DFT results

compound	system	theory	remark	result
SiH3SiH2SiH2 adsorbate on RhSi(011) in the MnP structure type (axis setting b < a < c), Si-terminated and precovered with 12.6 Si atoms per nm²	lateral cell area: 1.58 nm²	rev-vdW-DF2	the search may have missed a lower arrangement of the layer	net Bader charge on the adsorbate 0.05 e; work function change on adsorption -0.09 eV; highest harmonic wavenumber of the adsorbate 2148 cm-1
RuCl4 on RuAl(100) with Al termination and an Cl precoverage of 5.6 per nm²	lateral cell area: 1.07 nm²	rev-vdW-DF2	the search may have missed a lower arrangement of the layer	net Bader charge on the adsorbate -2.48 e; work function change on adsorption -0.13 eV; highest harmonic wavenumber of the adsorbate 324 cm-1
N(CH3)2* on O-precovered Mo(321), 13.2 O nm⁻²	lateral cell area: 1.67 nm²	rev-vdW-DF2	the layer has a lower arrangement that the search missed	net Bader charge on the adsorbate -0.31 e; work function change on adsorption -0.51 eV; highest harmonic wavenumber of the adsorbate 3098 cm-1
adsorbed HCOO on chd-precovered (1.2 nm⁻²) Ru(10-15)	1.69 nm² cell, chd: 1,3-cyclohexadiene	rev-vdW-DF2	-	net Bader charge on the adsorbate -0.62 e; work function change on adsorption -0.06 eV; highest harmonic wavenumber of the adsorbate 2941 cm-1
HNMe2 adsorbed on chlorinated α-Al2O3(0001), with 5.1 terminal Cl and 5.1 bridging OH per nm²	non-dissociative adsorption, θ = 0.73 nm⁻²	r²SCAN+rVV10	distant slab atoms move, so it may depend on the cell's size; at best metastable, as a reacted form is lower in r2SCAN+rVV10	net Bader charge on the adsorbate 0.01 e; vacuum level shift on adsorption -0.84 eV
MoCl5 on 1 ML H-capped Si(110) (one H atop each top Si)	non-dissociative adsorption, θ = 0.80 nm⁻²	r²SCAN+rVV10	the gap nearly closes, so it's sensitive to the cell and method	net Bader charge on the adsorbate -0.22 e; vacuum level shift on adsorption 0.31 eV; magnitude of the adsorbate's Hirshfeld spin moment 1.18 μB
Si2H6 adsorbed on the Cl-precovered (8.5 nm⁻²), Co/Si-terminated CoSi(100) surface	lateral cell area: 1.17 nm²	rev-vdW-DF2	the surface itself rearranges; it may split as it lands	net Bader charge on the adsorbate 0.01 e; work function change on adsorption 0.00 eV; highest harmonic wavenumber of the adsorbate 2177 cm-1
AlI2 adsorbate on Al/Cu-terminated θ-phase CuAl2(101)	-	rev-vdW-DF2	-	net Bader charge on the adsorbate 0.04 e; work function change on adsorption (one adsorbate per 1.41 nm²) 0.24 eV; highest harmonic wavenumber of the adsorbate 369 cm-1
atomic H adsorbed on Al/Ni-terminated NiAl(110) precovered with 3.0 (EtCp) per nm²	1.64 nm² cell	rev-vdW-DF2	-	net Bader charge on the adsorbate -0.42 e; work function change on adsorption 0.00 eV; highest harmonic wavenumber of the adsorbate 1137 cm-1
Si-terminated tetragonal WSi2(112) with 9.6 O per nm² preadsorbed plus a further adsorbed O atom	lateral cell area: 1.24 nm²	rev-vdW-DF2	the surface itself rearranges; the layer rearranges into a lower form than its reference; the layer has a lower arrangement that the search missed; the search may have missed a lower arrangement of the layer; may include a further rebuilding of the surface	net Bader charge on the adsorbate -1.56 e; work function change on adsorption 0.07 eV; highest harmonic wavenumber of the adsorbate 610 cm-1
CH2CHCHCH(ads) on HfN(100) with Hf/N termination	-	rev-vdW-DF2	-	net Bader charge on the adsorbate -1.50 e; work function change on adsorption (one adsorbate per 1.03 nm²) 0.59 eV; highest harmonic wavenumber of the adsorbate 2982 cm-1
RhCl3 adsorbed on Al/Rh-terminated RhAl(110) precovered with 7.9 CH3 per nm²	1.01 nm² cell	rev-vdW-DF2	an adsorbed state may be short-lived	net Bader charge on the adsorbate -1.70 e; work function change on adsorption 0.67 eV; highest harmonic wavenumber of the adsorbate 343 cm-1